First-principles data

| crystal | symmetry | method | remark | piezoelectric stress coefficient (e15) [C/m²] | piezoelectric stress coefficient (e31) [C/m²] | piezoelectric stress coefficient (e33) [C/m²] |
|---|---|---|---|---|---|---|
| CaCuRhF₆ | P4₂nm, #102 | r2SCAN | signs depend on the cell's orientation | 0.26 | 0.01 | -0.31 |